We ran r²SCAN+rVV10 on the band of the twist of CH2 bonded to C and O (the lower in wavenumber of 2 such; one mode per cell) at the reacting site after the step O-HfCl3* + glycol → O-HfCl2(OCH2CH2OH)* + HCl (earlier: HfCl4 binds at O-H and loses Cl as HCl) on (101)-oriented alpha-cristobalite SiO2 with 4.9 Q3 Si-OH surface sites per nm² (1.6 nm² cell) (remark: not checked against measurements; the product may have lower forms) and found that its infrared band strength per cell for out-of-plane polarisation is 0.2 km/mol.